DFT-PBE predicts that PtAu (P4/mmm) has a computed band gap of 0.0 eV. Experiment gives Au0.5Pt0.5 (alloy) a band gap of 0 eV (metallic, no gap).